Computed values

triclinic ordered CuIn0.5Al0.5Se1.5S0.5(100) surface [No. 1] by r2SCAN+rVV10 -> χ (semilocal DFT) 4.47 eV, semi-local DFT ionization potential (IP) 5.29 eV
monoclinic O9ScV3(10-2) surface [No. 4] by r2SCAN+rVV10 -> χ (semilocal DFT) 5.94 eV, semi-local DFT ionization potential (IP) 7.99 eV
hexagonal BaTiO3 [P63/mmc], (10-13) surface by r2SCAN+rVV10 (remark: the crystal distorts in a learned potential) -> χ (semilocal DFT) 3.73 eV, semi-local DFT ionization potential (IP) 5.97 eV; vs experimental value: BaTiO3 (phase not stated): electron affinity = 3.82 eV (conduction band minimum relative to vacuum)
orthorhombic ordered Mg0.5Zn0.5Te(010) surface [No. 31] by r2SCAN+rVV10 -> χ (semilocal DFT) 3.52 eV, semi-local DFT ionization potential (IP) 5.84 eV
In2TiO5 [Pnma], (101) surface by r2SCAN+rVV10 -> χ (semilocal DFT) 4.32 eV, semi-local DFT ionization potential (IP) 7.07 eV
orthorhombic distrontium germanide (Sr2Ge) [No. 62], (001)-oriented surface by r2SCAN+rVV10 (remark: about 0.5 eV less on a face of like energy) -> χ (semilocal DFT) 1.89 eV, semi-local DFT ionization potential (IP) 2.49 eV
orthorhombic ZnSiN2 [Pna21], (100) surface by r2SCAN -> χ (semilocal DFT) 2.55 eV, semi-local DFT ionization potential (IP) 6.39 eV
trigonal molybdenum sulfoselenide (MoSeS) [No. 164], (0001)-oriented surface by r2SCAN+rVV10 (remark: about 0.7 eV more on a face of like energy) -> χ (semilocal DFT) 3.95 eV, semi-local DFT ionization potential (IP) 4.83 eV